Simulation summary

| Crystal | System | Functional | Remark | Result |
|---|---|---|---|---|
| bare Ir(111) substrate | ordered monolayer of the alkyne C12H5F17 (R-C≡CH → RCC* + ½ H2, R = 1H,1H,2H,2H-perfluorodecyl), areal density 2.24 nm⁻², 1-molecule supercell | BEEF-vdW on rev-vdW-DF2 geometries | this kind of calculation missed its lab check; such changes were mostly too negative | work function change upon coating -0.37 eV |
| bare Pt(111) | ordered monolayer of the amine C18H39N (R-NH2 → RNH2*, R = octadecyl), 4.28 molecules per nm², 2 per cell | r2SCAN+rVV10 on rev-vdW-DF2 geometries | this kind of calculation missed its lab check; such changes were mostly too negative | work function change upon coating -3.47 eV |
| bare Ti(0001) substrate | ordered monolayer of the phosphonic acid C10H6F17O3P (R-PO(OH)2 → RPO3H* + ½ H2, R = 1H,1H,2H,2H-perfluorodecyl), areal density 3.37 nm⁻², 1-molecule supercell | optB88-vdW on rev-vdW-DF2 geometries | this kind of calculation missed its lab check; r2SCAN+rVV10's magnetism here may be an artefact; such changes were mostly too negative; noisy by about 0.05 eV; a packing with broken molecules is lower, so the layer may not last; without spin, though the layer may be magnetic | work function change upon coating -1.07 eV |
| bare RuAl(110) surface | ordered monolayer of the alcohol C18H38O (R-OH → RO* + ½ H2, R = octadecyl), areal density 3.99 nm⁻², 1-molecule supercell | r2SCAN+rVV10 on rev-vdW-DF2 geometries | this kind of calculation missed its lab check; r2SCAN+rVV10's magnetism here may be an artefact; such changes were mostly too negative | work function change upon coating -2.00 eV |
| bare GaN(10-10) surface | ordered monolayer of the carboxylic acid C11H5F17O2 (R-COOH → RCOO* + H*, R = 1H,1H,2H,2H-perfluorodecyl, H* on a surface anion), areal density 2.43 nm⁻², 2-molecule supercell | optB88-vdW on rev-vdW-DF2 geometries | this kind of calculation missed its lab check; such changes were mostly too negative | ΔWF upon coating (vacuum-level offset, band bending not included) -0.05 eV |
| bare WC(0001), ending in W | ordered monolayer of the amine C12H27N (R-NH2 → RNH2*, R = dodecyl), 5.47 molecules per nm², 2 per cell | rev-vdW-DF2 | this kind of calculation missed its lab check; such changes were mostly too negative | work function change upon coating -3.05 eV |